Computed values

| formula | system | theory | remark | ¹⁷O C_Q [MHz] |
|---|---|---|---|---|
| amorphous InGaZnO4 of low density (4.75 g/cm³) | O atom (bonded to 1 Ga and 2 Zn; 3.92 Å from the defect) at interstitial H (charge +1; as a hydroxyl; nearest metals Ga at 2.4 Å, Zn at 2.5 Å, Zn at 2.7 Å, Zn at 2.7 Å and Zn at 3.2 Å) | HSE06 on r²SCAN geometries | such values missed their lab check; a learned potential made the glass | 5.58 |